Simulation summary

Task: estimate the r2SCAN+rVV10 result for PuCsBr5 [P-1].
Answer: EFG Vzz (Cs) 2.59 ×10²¹ V/m², asymmetry parameter η of the Cs EFG tensor 0.17, abs(CQ) for Cs 0.215 MHz and max. NQR freq. (Cs) 0.046 MHz

Task: estimate the r²SCAN result for Rh6YP4 [P-6].
Answer: product of resistivity and electron mean free path along the least favourable axis 57.6 ×10⁻¹⁶ Ω m²

Task: estimate the HSE06 result for FeOF3 [P-1].
Answer: maximum absolute site-projected moment within Fe spheres 4.11 μB, maximum absolute site-projected moment within O spheres 0.56 μB and maximum absolute site-projected moment within F spheres 0.17 μB

Task: estimate the r2SCAN+rVV10 result for Sr2MnGaSe5 [Cmc21].
Answer: occupied Se 4p band center relative to the Fermi level -2.45 eV